First-principles data

Q: What does DFT (r2SCAN) give for Hf2CuZn3 (Fmmm)?
A: The mean Bader charge (Hf) is 1.41 e, the mean Bader charge (Cu) is -0.83 e and the mean Bader charge (Zn) is -0.66 e.

Task: estimate the DFT (r2SCAN) result for Nb2 Ru1 Ta2 (I4/mmm) (remark: metallic, and in good metals electrons carry most of the heat).
Answer: electronic thermal conductivity by Wiedemann Franz at 300 K (PBEsol) 68 W/(m K), bulk over shear modulus 2.64, longitudinal sound speed 5.10 km/s, transverse sound speed 2.56 km/s, mean sound speed 2.87 km/s, Debye temperature 332 K and minimum lattice thermal conductivity 0.86 W/(m K)

Task: estimate the r2SCAN+rVV10 result for In1 Mg2 Sb2 (P-3m1).
Answer: permittivity at 633 nm (ε1) 14 and permittivity at 633 nm (ε2) 11

Task: estimate the r2SCAN+rVV10 result for C16H13BrO2S (P-1).
Answer: distance to the next valence band 0.04 eV

Task: estimate the r2SCAN+rVV10 shifted to the HSE06 gap result for C12H14Cl2N6O4 (P-1).
Answer: refractive index at 589 nm (at 31° from a) 1.59, refractive index at 589 nm (at 49° from c) 1.83 and refractive index at 589 nm (at 42° from c) 1.88

Q: What does r2SCAN+rVV10 shifted to the HSE06 gap give for C24H44N2O4 (P-1)?
A: The refractive index at 589 nm (at 32° from c) is 1.53, the refractive index at 589 nm (at 50° from b) is 1.62 and the refractive index at 589 nm (at 39° from a) is 1.66.

Task: estimate the r2SCAN+U result for Ag1 O6 Pu1 Ru1 (C2/c).
Answer: largest spin moment within a sphere 2.72 μB

Task: estimate the r2SCAN+rVV10 result for As2 Ba1 Cd1 Rb2 (Pmc21).
Answer: field gradient Vzz (Ba) 7.31 ×10²¹ V/m², field gradient's asymmetry (Ba) 0.21, quadrupole coupling size (Ba) 41.7 MHz, highest NQR line (Ba) 21.0 MHz, field gradient Vzz (Cd) -5.03 ×10²¹ V/m² and field gradient's asymmetry (Cd) 0.80

Q: What does DFT (r2SCAN) give for Ga8 La3 Rh3 (C2/m)?
A: The nearest neighbours (Rh–Ga) is 2.53 Å and the nearest neighbours (La–Ga) is 3.03 Å.

Task: estimate the DFT (r2SCAN) result for Hf3 N2 O3 (Cm).
Answer: electrons per atom (filled shells, Hf 5d) 1.8, band centre from the valence band top (filled shells, Hf 5d) -3.46 eV, electrons per atom (filled shells, O 2p) 4.9, band centre from the valence band top (filled shells, O 2p) -3.73 eV, electrons per atom (filled shells, N 2p) 4.2 and band centre from the valence band top (filled shells, N 2p) -1.67 eV

Q: What does GW (G0W0@r2SCAN) give for Hg1 Mg1 P4 Si2 (I-4)?
A: The theoretical least direct gap is 2.35 eV, the quasiparticle weight at valence top is 0.77, the quasiparticle weight at conduction bottom is 0.79, the theoretical band gap with spin-orbit coupling is 2.31 eV and the theoretical least direct gap with spin-orbit coupling is 2.34 eV.

Task: estimate the DFT (r2SCAN) result for Au3 N2 Sc7 (Cmmm).
Answer: resistivity times mean free path along worst axis 48.3 ×10⁻¹⁶ Ω m²

Q: What does hybrid DFT (HSE06) give for Na3Sc3UTe8 (R-3m)?
A: The theoretical band gap is 1.5 eV.

Q: What does DFT (r2SCAN) give for CoGe3 (I41/acd)?
A: The magnetic moment is 0.0 μB per atom.

Q: What does DFT (r2SCAN) give for Sc4Ni2C5 (Pmm2)?
A: The elastic constant (C44) is 123 GPa, the elastic constant (C55) is 84.6 GPa and the elastic constant (C66) is 99.9 GPa.

Q: What does DFT (r2SCAN) give for Pd1 Pt1 Ti2 (P4/mmm)?
A: The mean spins with what they induce (Ti) is 0.76 μB.